Calculated properties

H2S/fluorinated β-Ga2O3(010) (F_t 2.9 nm⁻², F_br 8.7 nm⁻²), adsorbed without dissociation, 0.73/nm²
functional: ωB97M-V//r2SCAN+rVV10
remark: not checked against measurements; the surface is metastable, as it has a lower form
adsorption energy (negative if bound): -1.12 eV

lone Cu adatom on Cu(111) capped with one pseudomorphic Pd monolayer
functional: transition-state theory on r2SCAN+rVV10
remark: not checked against measurements; the adatom is metastable, as it's lower once it enters or rearranges the surface; a lower route may have been missed; the adatom is partly embedded, or the surface buckles under it; the added element's arrangement is assumed; the prefactor is assumed, and may be tenfold off
single-path hopping rate in the most favourable direction at 25 °C: 5.5e+08 s⁻¹
single-path hopping rate in the most favourable direction at 100 °C: 4.5e+09 s⁻¹
single-path hopping rate in the most favourable direction at 250 °C: 5.3e+10 s⁻¹
single-path hopping rate in the most favourable direction at 400 °C: 2.2e+11 s⁻¹

gas-phase dissociation MoCpF2⁺ → MoCpF + F⁺
functional: ωB97M-V//ωB97X-D3(BJ)
remark: not checked against measurements; a ground state's spin is unsure
ΔE_diss(0 K): 15.15 eV

surface of dried amorphous SiO2, with exposed Si atoms under strain and 1.4 free OH per square nanometre, Al atom (bonded to 2 C and Cl, and to O of the surface) of intact adsorbed AlMe2Cl, coverage = 0.69/nm2
functional: r2SCAN ΔSCF on r2SCAN+rVV10 geometries
remark: not checked against measurements; one small patch, and a learned potential made the glass; the surface is metastable, as it has a lower form; at best metastable, as a reacted form is lower
Al 2p3/2 core-level shift with respect to Al bound to 2 C and Cl in gaseous dimethylaluminum chloride: -0.68 eV
initial-state part of the Al 2p3/2 shift (relative to Al bonded to 2 C and Cl in gaseous AlMe2Cl): 0.17 eV
final-state (screening) part of the Al 2p3/2 shift (relative to Al bonded to 2 C and Cl in gaseous AlMe2Cl): -0.85 eV